First-principles data

GaAlO3 (R32), Ge substituting for Ga, 25% Ge by PBE (remark: doubtful: the moment doesn't fit the electron count, so bands are partly filled on this k-mesh) => net spin moment of the cell 0.671 μB, largest spin moment on one atom 0.183 μB
Sn3Ge3N8 (P-6), Bi substituting for Sn, 1 in 6 by PBEsol (remark: doubtful) => net spin moment of the cell 0.333 μB, largest spin moment on one atom 0.056 μB
Cd5HgS5Se (#156), neutral missing cadmium atom (site 1 of 5), 36-atom supercell by PBE+D3(BJ) (remark: doubtful) => net spin moment of the cell 0.320 μB, largest spin moment on one atom 0.051 μB
iron sulfarsenide (FeAsS) (#14), neutral iron-on-sulfur antisite defect, 36-atom supercell by r²SCAN (remark: doubtful) => net spin moment of the cell 4 μB